Formula	Symmetry	Case	Method	Remark	Result
Hf₂S₃Se	P2₁/m, no. 11	free-standing 2D crystal, thickness of 3 layers	rVV10	-	cleaving energy 0.39 J/m²
V3Ni	Pm-3n	W substituting for Ni, 1 in 8	TPSS	doubtful: it includes the strain energy of another functional's geometry	substitutional energy 0.74 eV
IrYGe(010)	Pnma, no. 62	thickness t = 6.4 Å	HSE	-	density of electronic states g(E) within roughly 0.2 eV on either side of the Fermi level 0.402 states/eV per atom
Pd₁₂Sc₃Mg	P4/mmm, no. 123	neutral antisite magnesium on the palladium sublattice (site 1 of 5), 32-atom simulation cell, with respect to the elemental phases	r²SCAN	-	formation enthalpy 0.08 eV
WVNb₂C₃(112̄0)	R3m, no. 160	thickness t = 6.1 Å	HSE	-	calculated E_gap 0.00 eV
Ru2RhAl3	P-3m1	(10-10) surface, 14.6 Å film	HSE	-	E_vac − EF 4.44 eV
Ruddlesden-Popper ZrBa₂O₄	I4/mmm, no. 139	gold substitutional on zirconium, 1 of 5 replaced	HSE	doubtful: it includes the strain energy of another functional's geometry	substitutional energy 12.05 eV
Ti₅Se₄	I4/m, no. 87	cadmium substitutional on titanium (7-fold site), 1 of 15 replaced	HSEsol	-	density of electronic states g(E) within roughly 0.4 eV on either side of the Fermi level 0.515 states/eV per atom